Computed values

| Compound | Space group | Method | Magnetic moment per atom [μ_B/atom] |
|---|---|---|---|
| tetragonal NbTaSi₂Sb₂ | P4mm, #99 | DFT-r2SCAN | 0.00 |
| hexagonal Ir₃Si₂ (iridium silicide) | P6̄m2, #187 | DFT-r2SCAN | 0.00 |
| Ba8Cu4(NO4)(AsO4)7 | Pm | r2SCAN+U | 0.00 |
| orthorhombic Sn₂In₂CdSe₂S₆ | Imm2, #44 | r2SCAN+rVV10 | 0.00 |
| tetragonal Ba₃HfNb₄O₁₅ (barium hafnium niobium oxide) | P4bm, #100 | DFT-r2SCAN | 0.00 |
| alpha-Cu₂BaSe₂ | - | DFT-r2SCAN | 0.00 |
| tetragonal Ti₂Si₂AsTe | P4/nmm, #129 | DFT-r2SCAN | 0.00 |
| Ba4Nb2O9 | P63/m | DFT-r2SCAN | 0.00 |